DFT results

## CCNH adsorbed on Ni/Si-terminated NiSi(111)
rev-vdW-DF2 results
total net Bader charge summed over the adsorbate atoms: -2.79 e
work function change upon adsorption at one adsorbate per 1.16 nm²: -0.33 eV
highest adsorbate normal-mode frequency (harmonic approximation): 3359 cm⁻¹

## hydroxylated monoclinic HfO2(-111), with 2.3 terminal OH and 2.3 bridging OH per nm², surface O atom (bonded to Mo of the adsorbate; accepting an H bond from O; 1.4 Å above the adsorbate-free surface's top heavy atom) beside the adsorbed product of the step O-H* + MoF6 → O-MoF5* + HF, coverage 0.76 per nm²
r2SCAN on r2SCAN+rVV10 geometries results
remark: the product may have lower forms
ground-state Bader charge of O: -0.73 e

## a-InGaZnO₄ (cooling rate 3 K/ps), O atom (bonded to 2 Ga and 1 Zn; 3.49 Å from the defect) at an O vacancy holding two H (charge +2; as one H on metal and a hydroxyl; the missing O was bonded to 2 In and 1 Ga; nearest metals Ga at 1.9 Å, In at 2.0 Å, In at 2.3 Å, Ga at 3.3 Å and Zn at 3.6 Å)
DFT-r2SCAN results
remark: such values missed their lab check; a learned potential made the glass
¹⁷O quadrupolar coupling constant C_Q: 5.42 MHz
EFG asymmetry parameter η: 0.43

## the reaction SiCH3* → CH3* + Si* on Si-terminated MnP-type RhSi(011) (axes b < a < c)
r2SCAN+rVV10//rev-vdW-DF2 results
remark: the same calculation in rev-vdW-DF2 missed its lab check
activation energy (Ea) relative to the adsorbed reactant state: 1.08 eV

## electron-induced dipolar dissociation of gaseous PH₂(SiH₃) into H⁻ and rearranged PH(SiH₃)⁺
PBE0-D3(BJ)//ωB97X-D3(BJ) results
remark: not checked against measurements
0 K thermochemical limit for the reaction: 10.49 eV

## α-cristobalite SiO₂(101) surface with 4.9 single silanols/nm², etch step (*O)3SiF + HCl(g) + H2O(g) → (*O)2SiClF + *OH + H2O(g) (HCl breaking the Si-O back bond, with H2O as the proton's relay), computational cell spanning 1.63 nm² in the surface plane
r2SCAN+rVV10 results
highest occupied orbital energy of the initial slab on the absolute vacuum scale: -8.21 eV
E_LUMO − E_vac of the slab before reaction: -1.53 eV
highest occupied energy level of the slab relative to vacuum after the reaction step and removal of any gaseous product: -7.88 eV
lowest unoccupied energy level of the slab relative to vacuum after the reaction step and removal of any gaseous product: -1.43 eV

## intermediate in the insertion RhCl(CO)₂(g) + SiH₂(g) → Rh(SiH₂Cl)(CO)₂(g), 2S+1 = 1, bonds present: old and new, off-path structure
r2SCAN-D4//ωB97X-D3(BJ) results
remark: not checked against measurements
H(298 K) − ΣH(free reactants, 298 K): -235.6 kJ/mol

## a 4-atom Mo cluster on graphene, lowest form found, unreacted with the surface
r2SCAN+rVV10 results
remark: this method missed its lab check
energy gain per atom on clustering of isolated adatoms (positive if clustering is favorable): 2.20 eV
E_form per atom (vs. bulk metal): 3.50 eV
Eb = (E_slab + n E_atom − E_cluster/slab)/n: 2.49 eV
splitting energy into 2-atom + 2-atom adsorbed clusters: 3.68 eV

## extra H atom at an interstitial site near the amorphous ZrO₂/amorphous SiO₂ interface, amorphous SiO₂ layer, 1.3 Å away from interface 1, bonded to 1 oxygen when the charge is +1 and to 1 silicon when it is -1
DFT-HSE06 results
remark: one site in one model; its depth differs with its charge; this method missed its lab check
thermodynamic transition level ε(+1/-1) relative to the valence band maximum of amorphous ZrO₂: 3.74 eV
thermodynamic transition level (+1/-1), energy below the conduction band minimum of amorphous ZrO₂: 1.32 eV
thermodynamic transition level ε(+1/-1) relative to the valence band maximum of amorphous SiO₂: 4.51 eV
thermodynamic transition level (+1/-1), energy below the conduction band minimum of amorphous SiO₂: 2.96 eV

## molybdenum (space group Im3̄m, #229), shear plane (112), shear direction [1̄1̄1], isotropic tension held at 2 GPa, remaining stresses relaxed, with the hydrostatically expanded crystal as the stress and strain reference
DFT-r2SCAN results
strain enthalpy at 17.5% shear strain: 177.8 meV per atom
strain enthalpy at 19.2% shear strain: 206.8 meV per atom
strain enthalpy at 21% shear strain: 235.1 meV per atom

## non-crystalline Al₂O₃ with 7.2 surface OH groups per square nanometer, reaction C3H7O* + H* → iPrOH at a full inhibitor layer of isopropanol (bound by iPrOH + OH* → C3H7O* + H2O; 3.6 per nm²), cell footprint 1.11 nm²
optB88-vdW//r2SCAN+rVV10 results
remark: r2SCAN+rVV10 missed its lab check on layers' densities and losses; one patch of a glass that a learned potential made; the slab has a lower form
activation energy barrier: 0.79 eV
reaction energy to the adsorbed products: 0.33 eV
reaction energy ΔE, products fully separated: 1.56 eV
energy cost of desorbing the volatile by-product: 1.22 eV

## third transition state in the aqueous cleavage of the Si-As bond of SiH2(OH)-AsH2 (a cluster model of arsenic-doped silicon) by F⁻, 3 further explicit waters, etchant at 1 mol/L, associative path; at this point: H transfer
B3LYP-D4/C-PCM results
internuclear distance of the scissile Si–As bond to the leaving group: 4.151 angstrom
imaginary frequency magnitude: 1026 cm⁻¹

## the aqueous equilibrium [TeF6(OH)]⁻ ⇌ [TeOF6]²⁻ + H⁺
ωB97M-V/C-PCM//B3LYP-D4 with no outer waters and a literature proton hydration energy results
remark: the same calculation in ωB97M-V/SMD missed its lab check
acid dissociation exponent at 25 °C: 3.0

## the reaction CCH2CH2CCCH2CHC* + O* → CCH2CH2CCCHCHC* + OH* on Ru(0001)
RPBE//rev-vdW-DF2 results
ΔE‡ from the separately adsorbed reactants: 1.70 eV

## CH2CCH2 adsorbed on Mo/Si-terminated tetragonal MoSi2(110)
detailed balance with unit sticking on optB88-vdW//rev-vdW-DF2 results
remark: the same calculation in rev-vdW-DF2 missed its lab check on binding energies
log10 k_des(200 °C) in s⁻¹: -6.2
log10 k_des(300 °C) in s⁻¹: -2.0
log10 k_des(400 °C) in s⁻¹: 0.9

## a-In–Ga–Zn–O with cation ratio In:Ga:Zn = 2:1:1, O atom (bonded to 1 In, 1 Ga and 1 Zn at 1.85 to 2.03 Å), quenched structure 1, no defects
r2SCAN with semicore states results
remark: such values missed their lab check; a learned potential made the glass
¹⁷O quadrupolar coupling constant C_Q: 5.42 MHz